CaPtH4 (100) (Immm, No. 71), 11.6 Å thick film | HSE06 | ionization potential (IP) 5.8 eV
ordered Cd0.2Zn0.8S (Imm2, No. 44) | GGA-PBEsol | volume 20 Å3/atom
CdGa4Bi4S (010) (R3m, No. 160), 4.4 Å thick film | HSE06 | computed bandgap 1.4 eV
NaLi5Te2F2 (I4/mmm) | HSE06 | computed bandgap 3.6 eV
MgCd3HgTe5 (Cm), (010) surface, 4.6 Å film | WC | ionization potential (IP) 5.4 eV
B8 AlAs, substitutional Cr on the Al site, on 1 of 18 sublattice sites | r²SCAN | unit-cell edge length a 3.761 Å | lattice parameter c 5.880 Å | average distance from the impurity site to the 6 nearest atoms 2.611 Å | volumetric strain based on volume per atom -0.426 %
HfFeGe (100) (P4/nmm, No. 129), 9.6 Å thick film | vdW-DF-cx | density of states within about 0.2 eV of the Fermi energy 0.800 states/eV per atom | spin polarization near E_F -14.38 % | highest spin magnetic moment among all atomic sites 1.481 Bohr magnetons
Li3UO4 (I4/mmm, No. 139) | GGA-PBEsol | highest spin magnetic moment among all atomic sites 0.782 Bohr magnetons
Te2BiAsCl2 (Cm, No. 8) | mTASK | computed bandgap 1.7 eV
CdAs2 (I4_122, No. 98), substitutional Cu on the Cd site, on 1 of 8 sublattice sites | revTPSS (remark: doubtful: it includes the strain energy of another functional's geometry) | substitutional energy 1.1 eV
ordered Cd0.125Hg0.5Zn0.375Te (Cm, No. 8), substitutional Ga on the Hg site (site 1 of 4), on 1 of 12 sublattice sites | GGA-PBEsol (remark: doubtful) | substitutional energy 0.1 eV
ordered Sr0.5Ca0.5AgO2 (P-1, No. 2) | r²SCAN | volume 14 Å3/atom
Hf4ZnInC2 (P-6m2), neutral Zn-on-Hf antisite (site 1 of 2), 32-atom cell, from the pure elements | HSE06 (remark: doubtful: it includes the strain energy of another functional's geometry) | E_form 3.4 eV
CuGaAl (100) (P4/nmm, No. 129), 22.4 Å thick film | BEEF-vdW | density of states within about 0.2 eV of the Fermi energy 0.353 states/eV per atom
Hf2TiS5Se (Cm), sheet, 3 layers | HSE06+D3 | computed E_g^dir 1.285 eV
MgAl2S2Se2 (P1) | HSE06 | computed bandgap 4.0 eV